Calculated properties

Compound; Case; Theory; Remark; Result
a-InZnO (In:Zn = 1:1); "O atom (bonded to 3 In and 1 Zn; 3.63 Å from the defect) at an O vacancy (charge 0; the missing O was bonded to 1 In and 3 Zn; nearest metals In at 1.7 Å, Zn at 1.7 Å, Zn at 1.7 Å, Zn at 2.6 Å and Zn at 3.3 Å)"; LAK on r2SCAN geometries; "such values missed their lab check; a learned potential made the glass"; quadrupole coupling C_Q of ¹⁷O -2.71 MHz
a-InGaZnO (In:Ga:Zn = 2:2:1); O atom (bonded to 1 In, 1 Ga and 1 Zn at 1.83 to 2.07 Å), defect-free, quenched sample 7; r2SCAN with semicore states; "such values missed their lab check; a learned potential made the glass"; quadrupole coupling C_Q of ¹⁷O 4.32 MHz
amorphous InGaZnO4; "O atom (bonded to 1 In, 1 Ga and 1 Zn; 2.62 Å from the defect) at an O vacancy holding one H (charge -1; as H on metal; the missing O was bonded to 2 Ga and 1 Zn; nearest metals In at 2.0 Å, In at 2.1 Å, In at 2.4 Å, Ga at 2.8 Å and Ga at 3.5 Å)"; LAK on r2SCAN geometries; "such values missed their lab check; a learned potential made the glass; it may ionize in a larger cell; metals trap two of the electrons, and in HSE06 such forms are almost never as stable as charge +1"; quadrupole coupling C_Q of ¹⁷O 5.79 MHz
a-InZnO (In:Zn = 1:3); "O atom (bonded to 1 In and 3 Zn; 3.09 Å from the defect) at an O vacancy holding one H (charge +1; as H on metal; the missing O was bonded to 1 In and 3 Zn; nearest metals Zn at 1.7 Å, In at 2.1 Å, Zn at 2.2 Å, Zn at 2.5 Å and Zn at 3.1 Å)"; HSE06 on r2SCAN geometries; "such values missed their lab check; a learned potential made the glass"; quadrupole coupling C_Q of ¹⁷O 2.26 MHz
a-InZnO (In:Zn = 1:5); "O atom (bonded to 1 In and 2 Zn; 3.93 Å from the defect) at interstitial H (charge +1; as a hydroxyl; nearest metals Zn at 2.4 Å, Zn at 2.5 Å, Zn at 2.5 Å, Zn at 2.6 Å and Zn at 2.7 Å)"; r²SCAN; "such values missed their lab check; a learned potential made the glass; includes a lasting rearrangement of the glass; the sign means little, as η is near 1"; "quadrupole coupling C_Q of ¹⁷O -3.26 MHz; field-gradient asymmetry η 0.98"
amorphous Ga2O3; "O atom (bonded to 3 Ga; 2.19 Å from the defect) at interstitial H (charge -1; as H on metal; nearest metals Ga at 1.6 Å, Ga at 1.7 Å, Ga at 2.5 Å, Ga at 2.6 Å and Ga at 3.2 Å)"; LAK on r2SCAN geometries; "such values missed their lab check; a learned potential made the glass; usually not the lowest form at this charge"; quadrupole coupling C_Q of ¹⁷O 4.23 MHz
a-InGaZnO (In:Ga:Zn = 4:2:3); "O atom (bonded to 2 In, 1 Ga and 1 Zn; 2.75 Å from the defect) at interstitial H (charge +1; as a hydroxyl; nearest metals In at 2.6 Å, In at 2.6 Å, In at 2.7 Å, Ga at 2.8 Å and In at 3.0 Å)"; HSE06 on r2SCAN geometries; "such values missed their lab check; a learned potential made the glass; the sign means little, as η is near 1"; quadrupole coupling C_Q of ¹⁷O -2.56 MHz
a-InGaZnO (In:Ga:Zn = 4:1:1); "O atom (bonded to 3 In; 3.96 Å from the defect) at an O vacancy holding one H (charge -1; as H on metal; the missing O was bonded to 4 In; nearest metals In at 1.8 Å, In at 2.0 Å, In at 2.6 Å, In at 2.8 Å and In at 3.4 Å)"; r²SCAN; "such values missed their lab check; a learned potential made the glass; it may ionize in a larger cell; metals trap two of the electrons, and in HSE06 such forms are almost never as stable as charge +1"; "quadrupole coupling C_Q of ¹⁷O 4.28 MHz; field-gradient asymmetry η 0.20"
a-InGaZnO (In:Ga:Zn = 1:1:4); "O atom (bonded to 2 Ga and 1 Zn; 2.91 Å from the defect) at an O vacancy holding one H (charge +1; as H on metal; the missing O was bonded to 2 Ga and 1 Zn; nearest metals Zn at 1.9 Å, Ga at 1.9 Å, Ga at 1.9 Å, Ga at 3.2 Å and Ga at 3.4 Å)"; HSE06 on r2SCAN geometries; "such values missed their lab check; a learned potential made the glass"; quadrupole coupling C_Q of ¹⁷O 4.89 MHz
a-InGaZnO (In:Ga:Zn = 3:1:2); "O atom (bonded to 3 In and 1 Zn; 2.94 Å from the defect) at interstitial H (charge +1; as a hydroxyl; nearest metals In at 2.4 Å, In at 2.6 Å, In at 2.8 Å, In at 2.9 Å and In at 3.4 Å)"; LAK on r2SCAN geometries; "such values missed their lab check; a learned potential made the glass"; quadrupole coupling C_Q of ¹⁷O -2.69 MHz
a-InGaZnO (In:Ga:Zn = 3:1:1); "O atom (bonded to 2 In and 1 Ga; to 2 In, 1 Ga and 1 Zn without the defect; 2.94 Å from the defect) at an O vacancy (charge 0; the missing O was bonded to 3 In; nearest metals In at 1.7 Å, In at 1.8 Å, In at 2.2 Å, In at 3.2 Å and Ga at 3.6 Å)"; r²SCAN; "such values missed their lab check; a learned potential made the glass; the sign means little, as η is near 1"; "quadrupole coupling C_Q of ¹⁷O 3.63 MHz; field-gradient asymmetry η 0.93"
a-InGaZnO (In:Ga:Zn = 5:1:6); "O atom (bonded to 1 In and 3 Zn; 3.09 Å from the defect) at an O vacancy holding one H (charge -1; as H on metal; the missing O was bonded to 1 In, 1 Ga and 2 Zn; nearest metals Zn at 2.0 Å, In at 2.1 Å, Zn at 2.3 Å, Ga at 2.4 Å and Zn at 2.9 Å)"; r²SCAN; "such values missed their lab check; a learned potential made the glass; it may ionize in a larger cell; metals trap two of the electrons, and in HSE06 such forms are almost never as stable as charge +1"; "quadrupole coupling C_Q of ¹⁷O 3.00 MHz; field-gradient asymmetry η 0.38"
a-InGaO (In:Ga = 1:5); "O atom (bonded to 1 In and 2 Ga; 3.34 Å from the defect) at an O vacancy (charge +2; the missing O was bonded to 3 Ga; nearest metals Ga at 2.1 Å, Ga at 2.6 Å, Ga at 2.7 Å, Ga at 3.1 Å and Ga at 3.4 Å)"; LAK on r2SCAN geometries; "such values missed their lab check; a learned potential made the glass; includes a lasting rearrangement of the glass"; quadrupole coupling C_Q of ¹⁷O 4.53 MHz
amorphous In-Ga-Zn oxide (In:Ga:Zn = 1:3:2); "O atom (bonded to 2 In, 1 Ga and 1 Zn; 3.73 Å from the defect) at interstitial H (charge +1; as a hydroxyl; nearest metals Ga at 2.5 Å, In at 2.6 Å, Zn at 2.7 Å, Ga at 2.9 Å and Ga at 3.3 Å)"; LAK on r2SCAN geometries; "such values missed their lab check; a learned potential made the glass; the sign means little, as η is near 1"; quadrupole coupling C_Q of ¹⁷O 1.50 MHz
a-GaZnO (Ga:Zn = 2:1); "O atom (bonded to 3 Ga; 2.52 Å from the defect) at interstitial H (charge +1; as a hydroxyl; nearest metals Ga at 2.2 Å, Ga at 2.3 Å, Ga at 2.6 Å, Ga at 2.8 Å and Ga at 3.4 Å)"; LAK on r2SCAN geometries; "such values missed their lab check; a learned potential made the glass"; quadrupole coupling C_Q of ¹⁷O 4.76 MHz
amorphous In-Ga-Zn oxide (In:Ga:Zn = 10:1:1); "O atom (bonded to 3 In and 1 Zn; 2.22 Å from the defect) at an O vacancy (charge +2; the missing O was bonded to 3 In; nearest metals In at 2.3 Å, In at 2.5 Å, In at 3.0 Å, In at 3.2 Å and In at 3.5 Å)"; LAK on r2SCAN geometries; "such values missed their lab check; a learned potential made the glass"; quadrupole coupling C_Q of ¹⁷O 2.67 MHz